formula & symmetry & case & theory & remark & result \\
\hline
4H-SiC & P63mc & B on C's site next to Cl on C's site, 4H polytype, charge -2, on the C site with 4 Si at 1.88 to 1.90 Å and the C site with 4 Si at 1.89 Å, atom: Cl with 4 Si at 2.17 to 2.62 Å, part of the defect & PBEsol ΔSCF on r2SCAN geometries & such values missed their lab check, which had only other elements & Cl 2p BE shift referenced to the chlorine-on-carbon defect with charge +3 -2.89 eV \\
cubic cadmium telluride & - & Cl-on-Te substitution next to an As-on-Te substitution (Cl$_\text{Te}$–As$_\text{Te}$), charge 0, atom: Cl with 3 Cd at 2.76 to 2.80 Å, part of the defect & HSE06 ΔSCF on r2SCAN geometries & such values missed their lab check, which had only other elements & Cl 2p BE shift referenced to the chlorine-on-tellurium defect with charge +1 -0.25 eV \\